Computed values

Task: estimate the HSE06 (partly with r²SCAN force constants) + T-matrix result for Si on Ga's site in zinc-blende GaAs [F-43m] (charge +1) (remark: not checked against measurements; the defect's scattering is probably a little low; a weak resonance can come from the cell's size).
Answer: resonant frequency of phonon–defect scattering 3.6 THz

Q: What does LDA give for wurtzite-type Al₀.₆₇Sc₀.₃₃N containing Ge at 18.8% of cation sites and charge-balancing cation vacancies at 6.25% of cation sites (zero stress, single Al₂₀Sc₁₆Ge₉N₄₈ SQS, homogeneous polarization switching via the nonpolar h-BN-like phase) (remark: the same calculation in r2SCAN+rVV10 missed its lab check; real films switch at far lower fields)?
A: The intrinsic Ec from the steepest slope of the path (forward) is 11.8 MV/cm and the ideal coercive field from the steepest point of the switching energy profile, backward is 13.4 MV/cm.